Simulation summary

With SevenNet-0 (machine-learned potential), we obtain for orthorhombic W2Nb (space group Fmmm) a formation energy of -0.12 eV per atom.
Calculations on silicon-I with DFT (PBE) yield a highest zone-centre vibration of the computed cell of 504.0 cm⁻¹.